[r²SCAN+U] Ag2Cu3F8 (P-1): mean atomic volume = 13.6 Å³/atom
[r²SCAN+rVV10 shifted to the HSE06 gap] C11H13NO (P21): refractive index na at 589 nm = 1.68, index of refraction for b-polarized light (589 nm) = 1.78, refractive index along c* at a wavelength of 589 nm = 2.03
[r2SCAN] BiPuO4 (I41/amd): magnetic moment per atom = 0.50 μB per atom
[r2SCAN] Sc3Zr4Al (Immm): interband ε2 averaged over 800–2500 nm = 36
[r²SCAN+U] NaTlNiF6 (P-31c): electron effective mass m* = 0.79 m_e
[r2SCAN] Pd8Pt2In (C2/m): palladium 4d density of states at the Fermi energy per eV per palladium atom = 1.23, platinum 5d density of states at the Fermi energy per eV per platinum atom = 1.78, indium 5s density of states at the Fermi energy per eV per indium atom = 0.074, indium 5p density of states at the Fermi energy per eV per indium atom = 0.16
[r2SCAN] Ti2FeCo3 (P-3m1): N(EF) = 0.47 per eV per atom
[r2SCAN] YRh3P (I4mm): unscreened free-electron (Drude) plasma energy = 3.57 eV, lowest plasmon excitation energy = 11.36 eV, LSPR quality factor −ε′/ε″ (λ = 633 nm) = 0.01, solar absorptance of an opaque sample = 39 %, visible light transmittance of a 10 nm film = 19 %, width of the hyperbolic region = 0.00 eV